First-principles data

Within SCAN+rVV10, ZrLaBa2O6 [No. 12] is found to have a volume of 17 Å^3/atom. Within r²SCAN, ZnCu3Sc2 [No. 164] is found to have a product of resistivity and electron mean free path along the c direction of 8.414 10⁻¹⁶ Ω m². Ti6InSn [Pm-3] was studied in N12, where its heat of formation equals -0.3 eV/atom. Within MACE-MPA-0 (machine-learned potential), Bi2MgSrRb2 [No. 115] is found to have a C44 of 6.62 GPa, a ν_VRH of 0.271, a longitudinal sound velocity v_l (polycrystalline) of 2.460 km/s, a polycrystalline transverse sound velocity of 1.379 km/s and a Debye temperature from elastic constants of 131.9 K.